Calculated properties

1. RuCo2Ni3Al6 (P2/m), (100) surface, 18.1 Å film: MS-PBEl density of electronic states g(E) within roughly 0.2 eV on either side of the Fermi level 0.380 states/eV per atom, degree of spin polarisation around E_F 14.93 %, largest single-site spin moment (m_max) 0.978 μ_B
2. Al5Ni2Ti (I4/mmm), (100) surface plane, 9.8 Å thick film: HSE06 density of electronic states g(E) within roughly 0.2 eV on either side of the Fermi level 0.300 states/eV per atom
3. Al5CuNi2Ti2 (P4/mbm), (100) surface plane, 8.7 Å thick film: HSE12 density of electronic states g(E) within roughly 0.2 eV on either side of the Fermi level 0.366 states/eV per atom
4. Al3Ga2Zr, (001) surface slab, thickness t ≈ 12 Å (ordered-cell indices), Zn substitution at the outermost Al sites: GGA-PBEsol density of electronic states g(E) within roughly 0.2 eV on either side of the Fermi level 0.369 states/eV per atom
5. ordered TiGe0.5Si1.5 (Pmm2), (110) surface plane, 6.7 Å thick film: optPBE-vdW density of electronic states g(E) within roughly 0.2 eV on either side of the Fermi level 0.626 states/eV per atom
6. CuZrHfSi4, (001) surface slab, thickness t ≈ 7 Å (ordered-cell indices), Au substitution at the outermost Cu sites: GGA-PBEsol (remark: doubtful) density of electronic states g(E) within roughly 0.2 eV on either side of the Fermi level 0.567 states/eV per atom
7. GaZn2Ag8, (001) surface slab, film thickness ~12 Å, plane indexed on the ordered lattice: LDA density of electronic states g(E) within roughly 0.2 eV on either side of the Fermi level 0.358 states/eV per atom
8. CoY2Si2 (C2/m), (010) surface plane, 8.2 Å thick film: r²SCAN density of electronic states g(E) within roughly 0.2 eV on either side of the Fermi level 0.539 states/eV per atom, degree of spin polarisation around E_F 15.32 %, largest single-site spin moment (m_max) 1.416 μ_B
9. ZnRh2La2, (001) surface slab, thickness t ≈ 12 Å (ordered-cell indices), Pt substitution at the outermost Rh sites: HSE06 density of electronic states g(E) within roughly 0.2 eV on either side of the Fermi level 0.616 states/eV per atom
10. Al2Ta3 (P4/mbm), (100) surface plane, 10.4 Å thick film: HSE06 density of electronic states g(E) within roughly 0.2 eV on either side of the Fermi level 0.489 states/eV per atom
11. Al2Pd5La (I4/mmm): GGA-PBEsol density of electronic states g(E) within roughly 0.2 eV on either side of the Fermi level 0.298 states/eV per atom, G_VRH 51.37 GPa, VRH Young's modulus 137.3 GPa, second-order elastic constant C11 208.7 GPa, second-order elastic constant C12 101.3 GPa, second-order elastic constant C13 112.5 GPa
12. Au2SiTe4 (I-42m), (101) surface plane, 15.6 Å thick film: vdW-DF3-opt2 density of electronic states g(E) within roughly 0.2 eV on either side of the Fermi level 0.610 states/eV per atom
13. Cu5Mo (P4/mmm): r²SCAN density of electronic states g(E) within roughly 0.2 eV on either side of the Fermi level 0.430 states/eV per atom
14. PuOs2Si2 (I4/mmm), (100) surface, 4.1 Å film: PBEsol+SOC density of electronic states g(E) within roughly 0.2 eV on either side of the Fermi level 1.784 states/eV per atom, largest single-site spin moment (m_max) 4.504 μ_B, magnitude of the largest atomic orbital magnetic moment 2.601 μ_B
15. NiCoZr2 (P2_1/m): HSE06 density of electronic states g(E) within roughly 0.2 eV on either side of the Fermi level 0.656 states/eV per atom
16. ordered NbW0.8Mo0.2 (P4/mmm): HISS density of electronic states g(E) within roughly 0.2 eV on either side of the Fermi level 0.646 states/eV per atom